Simulation summary

When an Os-for-Si substitution in β-Si<sub>3</sub>N<sub>4</sub> (charge +1, spin 1/2, about Cs symmetry, nucleus: Si with 4 N at 1.71 to 1.73 Å, 3.02 Å from the atom with the most spin, mean of 2 alike) is calculated with r²SCAN on HSE06 geometries (remark: the isotropic part lacks core polarization), the ²⁹Si a<sub>iso</sub> is 4.87 MHz and the axial component b of the ²⁹Si hyperfine tensor (A∥ = a + 2b) is -0.62 MHz.